amorphous HfO2 with 6.7 OH per nm², reaction O-H* + HfI4 → O-HfI3* + HI at a full inhibitor layer of bis(dimethylamino)dimethylsilane (bound by SiMe2(NMe2)2 + H* → SiC4H12N* + C2H7N; 1.7 per nm²), less one molecule per cell,, 1.19 nm² cell, gas at 10 Pa by transition-state theory on optB88-vdW//r2SCAN+rVV10 (remark: not checked against measurements; from a constrained structure, not a true saddle; one patch of a glass that a learned potential made; other bonds change too; the top may be a constrained point on the way into the layer; with estimated vibrations) → log kb (base 10, backward reaction, s⁻¹) at 250 °C 2.4
Ru(0001) with a (2×2) overlayer of 0.25 ML O in hcp hollow sites, reaction MoCl5 → MoCl4* + Cl* at a full inhibitor layer of aniline (bound by aniline → C6H6N* + ½ H2; 4.0 per nm²), less one molecule per cell,, 1.76 nm² supercell, gas pressure 10 Pa by transition-state theory on r2SCAN+rVV10 (remark: not checked against measurements; the product can fall back, so it assumes a further step that takes 1 s; with estimated vibrations) → log10 of net reaction events per site per second at 250 °C, disregarding competing reactions -8.2, log10 of net reaction events per site per second at 400 °C, disregarding competing reactions -6.2, log10 of net reaction events per site per second at 550 °C, disregarding competing reactions -4.9
bare Cu(100), tetrakis(dimethylamido)hafnium adsorbed on a full inhibitor layer of aniline (bound by aniline → C6H6N* + ½ H2; 3.9 per nm²), 1.01 nm² cell by rev-vdW-DF2//r2SCAN+rVV10 (remark: not checked against measurements) → adsorption energy for molecular (undissociated) adsorption, negative if favourable -0.68 eV
SiOCH, modeled as methylated amorphous SiO2 with 2.8 Si-CH3 and 1.4 OH per nm², reaction O-[C3H9Si]* + Co(iPr-amd)2 → O-Co(iPr-amd)* + [C3H9Si]iPr-amd (Co(iPr-amd)2 = bis(N,N'-diisopropylacetamidinato)cobalt) at a full inhibitor layer of (dimethylamino)trimethylsilane (bound by SiMe3(NMe2) + H* → SiC3H9* + C2H7N; 0.7 per nm²), lateral cell area: 1.45 nm² by optB88-vdW//r2SCAN+rVV10 (remark: not checked against measurements; one patch of a glass that a learned potential made; the slab may have a lower form) → saddle-point energy relative to the isolated reactants 1.15 eV, activation barrier from the adsorbed state 2.37 eV, adsorbed-product state energy with respect to the isolated reactants 0.14 eV, reaction energy from the separated reactants to the separated products 1.12 eV
clean tungsten (110) surface, reaction AlEt3 → AlEt2* + Et* (AlEt3 = triethylaluminium) at a full inhibitor layer of butanethiol (bound by BuSH → C4H9S* + ½ H2; 6.1 per nm²), 1.48 nm² supercell, gas pressure 10 Pa by transition-state theory on optB88-vdW//r2SCAN+rVV10 (remark: not checked against measurements; from a constrained structure, not a true saddle; the final products' energy is unknown; with estimated vibrations) → log10 of net reaction events per site per second at 150 °C, disregarding competing reactions -59.4, log10 of net reaction events per site per second at 250 °C, disregarding competing reactions -48.7, log10 of net reaction events per site per second at 350 °C, disregarding competing reactions -41.4
Si-H/NH-terminated β-Si3N4(0001) (6.0 and 6.0 nm⁻², respectively), reaction Ru(dmbd)(CO)3 → Ru(dmbd)(CO)2* + CO (Ru(dmbd)(CO)3 = tricarbonyl(2,3-dimethylbutadiene)ruthenium), lateral cell area: 1.50 nm² by r2SCAN+rVV10 (remark: this method missed its lab check on barriers) → activation barrier from the adsorbed state 2.40 eV, saddle-point energy relative to the isolated reactants 1.77 eV
bare TiN(100) surface, reaction Mo(cht)(CO)3 → C10H7MoO3* + H* (by C-H scission, on the surface's metal atoms; Mo(cht)(CO)3 = tricarbonyl(cycloheptatriene)molybdenum) at a full inhibitor layer of acetylacetone (enol) (bound by Hacac → C5H7O2* + ½ H2; 3.4 per nm²), lateral cell area: 1.78 nm² by optB88-vdW//r2SCAN+rVV10 (remark: not checked against measurements; from a constrained structure, not a true saddle; its electronic state is in doubt) → activation barrier from the adsorbed state 5.10 eV
amorphous Al2O3 with 7.2 OH/nm², reaction ZnEt2 → ZnEt* + Et* (ZnEt2 = diethylzinc), lateral cell area: 1.11 nm² by HSE06-D3(BJ)//r2SCAN+rVV10 (remark: r2SCAN+rVV10 missed its lab check on barriers; an approximate top, which may be no true saddle; one patch of a glass that a learned potential made; other bonds change too; the slab has a lower form) → saddle-point energy relative to the isolated reactants -0.05 eV
CoSi2(111) (bare, Si-Co-Si termination), reaction C4H9S* → C4H8 + SH* at a full inhibitor layer of butanethiol (bound by BuSH → C4H9S* + H*; 3.6 per nm²), lateral cell area: 1.10 nm² by transition-state theory on r2SCAN+rVV10 (remark: this method missed its lab check on layers' densities and losses; a higher saddle may lie on the way; a structure isn't fully relaxed; the loss may only thin the layer) → log10 of net reaction events per site per second at 150 °C, disregarding competing reactions -5.3, log10 of net reaction events per site per second at 250 °C, disregarding competing reactions -1.6, log10 of net reaction events per site per second at 350 °C, disregarding competing reactions 0.9, log10 of net reaction events per site per second at 450 °C, disregarding competing reactions 2.6
wz-CoO(0001) with 5.7 bridging OH nm⁻², as a model of the native oxide on cobalt, reaction Mo(cht)(CO)3 → C10H7MoO3* + H* (by C-H scission, and then H2O leaves to the gas, taking the surface's OH with it; Mo(cht)(CO)3 = tricarbonyl(cycloheptatriene)molybdenum), 1.40 nm² supercell, gas pressure 10 Pa by transition-state theory on optB88-vdW//r2SCAN+rVV10 (remark: not checked against measurements; this method nearly closes the oxide's gap) → Arrhenius activation energy of the gaseous product's desorption step, 250 °C 0.74 eV, lg(k_des/s⁻¹) for gaseous product desorption, T = 250 °C 9.2
Si(100)-(2×1) with one Si–OH and one Si–H per dimer and all Si–OH sites along the same edge of the row, reaction O-H* + Hf(MeCp)2Me(OMe) → O-Hf(MeCp)2(OMe)* + CH4 (Hf(MeCp)2Me(OMe) = methoxo(methyl)bis(methylcyclopentadienyl)hafnium), 1.18 nm² supercell, gas pressure 10 Pa by transition-state theory on optB88-vdW//r2SCAN+rVV10 (remark: r2SCAN+rVV10 missed its lab check on sticking probabilities; with estimated vibrations) → log10(k/s⁻¹) from the adsorbed state at 250 °C 4.9
hydroxylated wurtzite ZnO(0001), with 5.6 bridging OH per nm², reaction Hf(NMe2)4 → Hf(NMe2)3* + NMe2* (Hf(NMe2)4 = tetrakis(dimethylamido)hafnium) at a full inhibitor layer of (dimethylamino)trimethylsilane (bound by SiMe3(NMe2) + H* → SiC3H9* + C2H7N; 2.8 per nm²), less one molecule per cell,, 1.44 nm² cell by r2SCAN+rVV10 (remark: not checked against measurements; a lower path may exist; a surface atom is drawn up, over an unknown barrier; from a constrained structure, not a true saddle; the polar slab has an unscreened field; the top may be a constrained point on the way into the layer) → saddle-point energy relative to the isolated reactants -0.30 eV, ETS(inhibited) − ETS(uninhibited), each at its best site 2.72 eV
bare Mo(110), reaction Ta(NtBu)(NMe2)3 → Ta(NtBu)(NMe2)2* + NMe2* (Ta(NtBu)(NMe2)3 = (tert-butylimido)tris(dimethylamido)tantalum) at a full inhibitor layer of (dimethylamino)trimethylsilane (bound by SiMe3(NMe2) → SiC5H14N* + ½ H2; 2.0 per nm²), less one molecule per cell,, 1.54 nm² cell, gas at 10 Pa by transition-state theory on r2SCAN+rVV10 (remark: not checked against measurements; the product can fall back, so it assumes a further step that takes 1 s; with estimated vibrations) → log10 of net reaction events per site per second at 150 °C, disregarding competing reactions -2.9, log10 of net reaction events per site per second at 250 °C, disregarding competing reactions -2.2, log10 of net reaction events per site per second at 350 °C, disregarding competing reactions -1.8
clean C54-TiSi2(001), reaction Ru(PhEt)(Et-chd) → C16H21Ru* + H* (by C-H scission, with further changes of bonds; Ru(PhEt)(Et-chd) = (1-ethyl-1,4-cyclohexadiene)(ethylbenzene)ruthenium), lateral cell area: 1.57 nm² by r2SCAN+rVV10 (remark: this method missed its lab check on barriers; a lower path may exist; crowded by its periodic images; other bonds change too; the adsorbed molecule has a nearly broken bond; the slab has a lower form) → activation barrier from the adsorbed state 0.79 eV